GGA-PBEsol run on MgGaAsO in Pca2₁ (remark: doubtful) finished: one-third of the trace of the high-frequency dielectric tensor = 8.822, directionally averaged long-wavelength refractive index = 2.970
GGA-PBEsol run on Mo₂BP in P6₃/mmc finished: average DOS within approximately ±0.2 eV of the Fermi level = 0.596 states/eV per atom, Hill shear modulus = 121.0 GPa, Hill Young's modulus E_H = 313.1 GPa, second-order elastic constant C11 = 362.9 GPa, second-order elastic constant C12 = 145.0 GPa, second-order elastic constant C13 = 230.7 GPa
MACE-MPA-0+D3(BJ) (machine-learned potential) run on ordered Sb₂Se₂Te₀.₅S₀.₅ in P2/m, (001) plane strained biaxially by -1.5%, remaining dimensions unchanged finished: strain-induced change in total energy = 3.552 meV atom⁻¹, avg. in-plane stress (+ = tension) = -1.489 GPa
r2SCAN+rVV10 run on ZrW₂SSe₅ in Cm finished: average of the 6 shortest interatomic distances from the W site = 2.561 Å
GW (G₀W₀@HSE06) run on Na₅CuO₂Te in P4/mmm finished: calculated E_g^dir = 3.476 eV
rev-vdW-DF2 run on BaAsF in Cmcm, +1% (001) biaxial strain (remark: doubtful) finished: average DOS within approximately ±0.2 eV of the Fermi level = 0.177 states/eV per atom
r²SCAN run on Mo2ZrN in Cmmm, on the lattice of Hf2ZrN finished: average DOS within approximately ±0.2 eV of the Fermi level = 0.959 states/eV per atom, mean Fermi speed = 2.889 10⁵ m/s
PBEsol+U run on HgZn3SeTe3 in R3m, at 1 GPa finished: calculated bandgap energy = 0.00 eV
r²SCAN run on PrNiO₃ in R3̄c finished: average DOS within approximately ±0.4 eV of the Fermi level = 0.655 states/eV per atom, near-E_F spin polarization = 99.93 %, largest atomic spin magnetic moment = 1.678 μ_B
WC run on Ti₃TaGe₂ in P3̄m1 finished: mean atomic volume = 15.5 Å^3/atom
optB88-vdW run on NiCoO₂ in R3̄m, +2.4% (0001) biaxial strain finished: average DOS within approximately ±0.2 eV of the Fermi level = 0.400 states/eV per atom, mean Fermi speed = 2.367 10⁵ m/s, strain-induced change in total energy = 10.02 meV atom⁻¹, avg. in-plane stress (+ = tension) = 6.920 GPa
r²SCAN run on NbAg4 in I4/m, -2% biaxial strain in the (001) plane finished: lattice constant a = 6.287 Å, cell length c = 4.312 Å, mass density = 10.22 g/cm³, mean nearest-neighbour (NN) spacing = 2.802 Å, shortest Nb–neighbor distance in the first coordination shell = 2.815 Å, maximum distance from Nb to its first-shell neighbors = 2.926 Å
r²SCAN run on ordered Mg₀.₂₅Cd₀.₂₅Zn₀.₅S in P3m1 finished: formation energy = -1.09 eV atom⁻¹
GGA-PBEsol run on Mg₂YPt₂ in I4/mmm (remark: without LO-TO splitting) finished: highest optical phonon frequency at Γ = 362 cm^-1
PET-OMat-S (machine-learned potential) run on TiNbSi₄ in F222 finished: lowest ω_opt(Γ) (< 0 if imaginary) = 192.3 cm^-1
PET-MAD-S 1.6+D3(BJ) (machine-learned potential) run on KGaGe in P63/mmc, on the lattice of KGaSi finished: lowest ω_opt(Γ) (< 0 if imaginary) = 47.92 cm^-1